{"formula": "amorphous SiO2 with 4.1 OH per nm²", "case": "tricarbonyl(cycloheptatriene)molybdenum adsorbed on a full inhibitor layer of (dimethylamino)trimethylsilane (bound by SiMe3(NMe2) + H* → SiC3H9* + C2H7N; 2.8 per nm²), less one molecule per cell,, 1.45 nm² cell, gas at 10 Pa", "xc": "transition-state theory on HSE06-D3(BJ)//r2SCAN+rVV10", "remark": "not checked against measurements; one patch of a glass that a learned potential made; the slab has a lower form; with estimated vibrations", "log10 θ_mol,eq (fractional, non-reactive) at 250 °C": -6.9}